GeSi6 (R3m, No. 160) (biaxially strained by +2% in the (0001) plane, cell otherwise fixed) was studied in Tersoff (force field), where its strain energy equals 11.40 meV per atom and its ⟨σ∥⟩ (tension positive) equals 4.309 GPa.
Within Stillinger-Weber (force field), Zn3S2Se (P3m1, No. 156) ((0001) biaxial strain, ε = +4.5%) is found to have a volume per atom of 21.8 Å³/atom.